Computed values

CrKNaO4 [P-3] / r2SCAN / atomic volume: 16.6 Å³ per atom